Calculated properties

H-covered Si(001)-2×1, reaction CH3(g) + H* → CH4(g) (abstraction by a radical) at a surface Si atom, 2.36 nm² cell
functional: rev-vdW-DF2//r2SCAN+rVV10
remark: r2SCAN+rVV10 missed its lab check on barriers
transition-state energy above the adsorbed reactants: 0.02 eV
transition-state energy relative to the separated reactants: -0.12 eV
reverse energy barrier from the product state before desorption: 1.32 eV
overall activation energy (maximum energy increase from any state to any later state, including desorption): 0.14 eV

hydroxylated (101) surface of α-cristobalite SiO₂, 4.9 OH nm⁻², all single silanols, reaction O-H* + Co(MeCp)2 → O-Co(MeCp)* + MeCpH (first ligand exchange), surface cell area 1.63 nm²
functional: rev-vdW-DF2//r2SCAN+rVV10
remark: r2SCAN+rVV10 missed its lab check on barriers; a spin crossing wasn't calculated
transition-state energy relative to the adsorbed state: 0.97 eV
transition-state energy relative to the separated reactants: 0.25 eV
activation energy of the reverse reaction starting from an intermediate: 0.17 eV

clean adatom-covered Ge(111)-(2×2) surface, reaction SiH2Br2(g) → SiH2Br* + Br* (dissociative adsorption; SiH2Br goes to the Ge rest atom and Br to the Ge adatom) at an adatom and the nearest rest atom (bare Ge and bare Ge), surface cell area 1.66 nm²
functional: HSE06-D3(BJ)//r2SCAN+rVV10
remark: r2SCAN+rVV10 missed its lab check on barriers
transition-state energy relative to the adsorbed state: 0.30 eV
transition-state energy relative to the separated reactants: -0.38 eV
reverse activation barrier Ea(rev): 1.23 eV
overall activation energy, largest rise from any state to a later one: 0.30 eV

(100) surface of Si₀.₅Ge₀.₅ in the 2×1 reconstruction with one H at each end of every dimer, etch step (*GeH)(*Si)2Si(OH) + H2O(g) + H2O(g) → (*GeH)(*Si)Si(OH)2 + *SiH + H2O(g) (H2O breaking the Si-Si back bond, with a second H2O as the proton's relay), 1.22 nm² surface cell, reaction at Si breaking its 2.36 Å bond, initial-state bond distances 1.66 Å (O), 2.35 Å (Si), 2.36 Å (Si) and 2.47 Å (Ge)
functional: RPBE//r2SCAN+rVV10
remark: r2SCAN+rVV10 missed its lab check on barriers; one random arrangement of the alloy
intrinsic activation barrier (referenced to the adsorbed reactants): 1.86 eV
transition-state energy relative to the separated reactants: 1.58 eV
backward activation energy Ea,b (adsorbed products as reference): 1.46 eV